Simulation summary

formula	symmetry	case	functional	remark	energy of formation [eV/atom]	observed
LiSO3F	C2/m	sheet, 1 layer	mBEEF	doubtful: it includes the strain energy of another functional's geometry	-2.0	-
Cs2 Pd1 Te2	Pbam, orthorhombic	-	HSE06 hybrid DFT	-	-1.0	-
Ag1 Rh2 Zn3	Cmmm, orthorhombic	-	r2SCAN meta-GGA	-	-0.4	-
Sc2 Te3	R-3c, rhombohedral	-	r2SCAN meta-GGA	-	-1.4	-
B1 V1	Pnma, orthorhombic	-	SevenNet-0 (machine-learned potential)	-	-0.9	B1 V1 (Cmcm): formation enthalpy = -138.49 kJ/mol (298 K)
As5 Ga2 In4 P1	Pm, monoclinic	-	DFT-LDA	doubtful: it includes the strain energy of another functional's geometry	-0.2	-
Al2InGa5As7Sb	Pm	-	DFT (PBEsol)	-	-0.3	-
Zr2PtNi2	P4/mbm	-	DFT (PBEsol)	-	-0.7	-
Al1 Ga1 In3 P5	C222_1, orthorhombic	-	DFT-LDA	doubtful: it includes the strain energy of another functional's geometry	-0.3	-
Mg3 Sn3 Ta2 Zn3 Zr1	P-1, triclinic	-	PET-MAD-S 1.6 (machine-learned potential)	-	0.0	-
I4 O3 W2	C2/m, monoclinic	-	TM	doubtful: it includes the strain energy of another functional's geometry	-1.2	-
Co1 Ni3 Pt3	Imm2, orthorhombic	-	DFT (PBEsol)	-	0.0	-
Ga1 Ir2 W1	P4/mmm, tetragonal	-	MS-PBEl	doubtful: it includes the strain energy of another functional's geometry	-0.4	-
Pd1 S1 Se1	P2_13, cubic	-	DFT (PBEsol)	-	-0.3	-
Ge2 Mg2 S1 Se2 Te3	Cm, monoclinic	-	WC	doubtful: it includes the strain energy of another functional's geometry	-0.4	-
Co1 Y3	Pnma, orthorhombic	-	MS1	doubtful: it includes the strain energy of another functional's geometry	-0.1	-